DFT results

Q: What does rev-vdW-DF2 give for Br_Se (site 4 of 4) in hexagonal Mo3 Se8 Ta1 in P-6m2, no. 187 (1 out of 24)?
A: The density of states within about 0.4 eV of the Fermi level is 0.378 states/eV per atom.

Q: What does SOGGA give for trigonal Na1 Rh1 S2 in P-3m1, no. 164?
A: The elastic constant C44 is 29.88 GPa, the Poisson's ratio (Hill average) is 0.285, the longitudinal speed of sound in a polycrystal is 5.267 km/s, the transverse speed of sound in a polycrystal is 2.886 km/s and the elastic Debye temperature is 370.0 K.

Task: estimate the r2SCAN result for the (001) surface of CoNi5 in P2/m (6.0 Å film) (remark: doubtful: it includes the strain energy of another functional's geometry).
Answer: surface energy 2.03 J/m2

Task: estimate the HSE06 result for the (010) surface plane of monoclinic Au3 Ge1 La1 in Cm, no. 8 (6.5-Å-thick slab).
Answer: work function 3.67 eV

Q: What does LDA give for the (001) surface plane of tetragonal Al2 Co1 Ru2 in I4/mmm, no. 139 (7.0-Å-thick slab)?
A: The density of states within about 0.2 eV of the Fermi level is 1.053 states/eV per atom, the spin polarisation near the Fermi level is -25.37 %, the largest spin moment on one atom is 1.713 μB, the magnetocrystalline anisotropy (positive for an easy axis) is 0.066 meV/atom, the magnetocrystalline anisotropy per area of the film (positive for an easy axis) is 0.576 mJ/m² and the orbital moment of the most magnetic element is 0.108 μB.

Q: What does PBEsol give for Pt_Au (14-fold site) in tetragonal Au3 Ca1 Y2 in P4/mmm, no. 123 (1 out of 12)?
A: The substitution energy is -0.49 eV.

Task: estimate the HSE06 result for substitutional vanadium on the tellurium site in monoclinic F3 K1 O1 Te1 in P2_1, no. 4 (1 out of 4) (remark: doubtful).
Answer: calculated widest gap near the Fermi level 4.290 eV

Task: estimate the r2SCAN+D3(BJ) result for monoclinic Mo3 Se7 Te1 V1 in Cm, no. 8.
Answer: lattice constant a 11.59 Å, lattice constant b 6.690 Å, lattice constant c 6.708 Å, density 6.785 g/cm³, mean distance to the nearest neighbour 2.511 Å and β of the conventional cell 106.5 °

Task: estimate the r2SCAN result for Te_S in tetragonal Al1 Cu3 S4 in I-42m, no. 121 (1 out of 16).
Answer: density of states within about 0.4 eV of the Fermi level 0.605 states/eV per atom

Task: estimate the r2SCAN result for orthorhombic Al3 Cu3 Ti2 in Pmmm, no. 47.
Answer: density of states within about 0.4 eV of the Fermi level 0.686 states/eV per atom

Q: What does PBEsol give for Se_N (2-fold site) in orthorhombic Ca1 N6 in Fddd, no. 70 (1 out of 36) (remark: doubtful)?
A: The calculated widest gap near the Fermi level is 1.524 eV.

Task: estimate the r2SCAN result for the (111) surface of Ni in Fm-3m (10.0 Å film).
Answer: net moment 0.74 μB/atom

Q: What does HSE06 give for Ti substituting for Y in YInAlN3 in P21 (1 in 6)?
A: The calculated widest gap near the Fermi level is 2.938 eV and the calculated gap between filled and empty levels is 0.000 eV.

Task: estimate the LDA result for the (010) surface plane of monoclinic Cu1 Sc1 Sr1 Te3 in P2_1/m, no. 11 (4.2-Å-thick slab).
Answer: ionization energy 5.47 eV

Task: estimate the EV93 result for V_Nb^{0} in hexagonal ordered Ta1.5Nb0.5CN in P-6m2, no. 187 (simulation box of 32 atoms).
Answer: density of states within about 0.4 eV of the Fermi level 0.417 states/eV per atom

Task: estimate the LDA result for Cl_Se in rhombohedral Ca1 Se2 Y1 in R-3m, no. 166 (1 out of 14) (remark: doubtful: it includes the strain energy of another functional's geometry).
Answer: substitution energy 0.68 eV

Q: What does HSE06 give for the (010) surface of Ga2AlPAs2 in Imm2 (11.9 Å film)?
A: The surface energy is 0.66 J/m2.

Task: estimate the MS-B86bl result for the (101) surface plane of tetragonal Au3 Ca2 Sr1 in P4/mmm, no. 123 (13.8-Å-thick slab).
Answer: density of states within about 0.2 eV of the Fermi level 0.653 states/eV per atom

Q: What does GFN1-xTB (tight binding) give for monoclinic S7 Se1 Ta1 W3 in Pm, no. 6?
A: The density of states within about 0.4 eV of the Fermi level is 0.392 states/eV per atom.

Q: What does HSEsol give for an isolated sheet of Br1 H1 Hf1 S1 (remark: doubtful)?
A: The ionization energy is 7.23 eV.

Task: estimate the PBEsol result for Vac_V^{0} in rhombohedral N2 V3 in R-3c, no. 167 (simulation box of 40 atoms).
Answer: density of states within about 0.4 eV of the Fermi level 0.610 states/eV per atom

Q: What does HISS give for the (10-10) surface plane of hexagonal Sc3 Si2 Zn4 in P-62m, no. 189 (22.2-Å-thick slab)?
A: The work function is 3.42 eV.

Q: What does LDA give for L12 Mg3In?
A: The density of states within about 0.4 eV of the Fermi level is 0.378 states/eV per atom.

Q: What does r2SCAN give for Ta_Nb in tetragonal Nb4 Rh1 Ti4 in I4/mmm, no. 139 (1 out of 12)?
A: The substitution energy is 0.10 eV.

Task: estimate the LDA result for the (110) surface plane of tetragonal Cu1 Ga1 Y2 in P4/mmm, no. 123 (9.7-Å-thick slab).
Answer: calculated band gap 0.00 eV

Q: What does HSE06 give for Cl_Se (site 4 of 6) in triclinic As1 Ca1 Se3 in P1, no. 1 (1 out of 18) (remark: doubtful: the cell, or its vacuum, may be too small for this result)?
A: The substitution energy is -0.44 eV.

Q: What does r2SCAN+D3(BJ) give for S_Se (next to 2 Ca and 4 La) in orthorhombic Ca1 La3 Se4 in Cmmm, no. 65 (1 out of 16) (remark: doubtful: it includes the strain energy of another functional's geometry)?
A: The substitution energy is -0.40 eV.

Q: What does AM05 give for Si_Cu^{0} in hexagonal Cu1 La2 Si2 Zn1 in P-6m2, no. 187 (24-atom supercell, referenced to the pure elements) (remark: doubtful: it includes the strain energy of another functional's geometry)?
A: The defect formation energy is -1.22 eV.

Q: What does optPBE-vdW give for the (100) surface of Hf3RhCo2 in Cmmm (6.7 Å film) (remark: doubtful: it includes the strain energy of another functional's geometry)?
A: The surface energy is 1.68 J/m2.

Q: What does TASK give for the (110) surface plane of cubic Al1 Fe1 Mn1 Nb1 in F-43m, no. 216 (4.2-Å-thick slab)?
A: The net moment is 0.87 μB/atom.

Task: estimate the PBEsol result for Pd_Si^{0} in tetragonal Pd5 Si1 Ti1 in P4/mmm, no. 123 (simulation box of 28 atoms).
Answer: density of states within about 0.4 eV of the Fermi level 0.349 states/eV per atom

Q: What does PET-OMat-S (machine-learned potential) give for Ga substituting for Al (site 1 of 2) in Al4Hf2ZrC6 in R-3m (1 in 16)?
A: The substitution energy is 1.13 eV.